Calculated properties

[hybrid DFT (HSE06)] Fe2YO (space group Imma, #74), uniaxially strained by -1.5% along [010]: calculated band gap = 0.00 eV
[HSE06+D3] WSBr4 (space group P-1, #2), at 0.5 GPa (remark: doubtful): harmonic average of the effective mass of holes over crystal directions = 2.247 m0
[PET-OMat-S (machine-learned potential)] Y4GeBiSe2 (space group Imma, #74), at 0.5 GPa: volume per atom = 26.4 Å³ per atom
[LDA (VWN)] CrSeS (space group P3m1, #156), with the lattice vectors of VSeS: magnetic moment = 0.68 Bohr magnetons per atom
[DD-RSH-CAM] PbTiAs2O8 (space group P-3, #147): calculated Eg^dir = 5.603 eV, median photon energy of the optical transitions = 9.482 eV
[PBEsol+DMFT] CaTiIrGa (space group F-43m, #216): largest long-lived d-shell local moment in the paramagnetic state = 0.040 μ_B, largest instantaneous d-electron local moment = 1.651 μ_B
[DFT (r2SCAN)] Er6In2N (space group Fm-3m, #225), with the lattice vectors of La6In2N: magnetic moment = 1.73 Bohr magnetons per atom
[DFT (r2SCAN)] Sr2BiI (space group R-3m, #166), P2/m-type order, 50% pairs of dissimilar atoms: a-axis lattice constant = 4.890 Å, unit cell dimension c = 24.05 Å, density = 5.132 g/cc, mean nearest-neighbour (NN) spacing = 3.384 Å
[DFT (r2SCAN)] Au5In (space group P-62m): electronic density of states near the Fermi level (within about 0.2 eV) = 0.286 states/eV per atom
[DD-r2SCANH] C4H8N10O8 (space group P-1, #2), +1.5% biaxial strain parallel to (001): calculated band gap = 5.38 eV
[DFT (PBEsol)] Ti8Si2C3N (space group Cm): volume per atom = 12.3 Å³ per atom
[rVV10] C3F3BrN2S3 (space group P21/m, #11): calculated Eg^dir = 1.481 eV